With LAK, we obtain for orthorhombic In$_{2}$SSe (Pmn2$_{1}$) (remark: doubtful: it includes the strain energy of another functional's geometry) an energy of mixing from InS and InSe in the Pnnm structure of 4.547 meV/atom.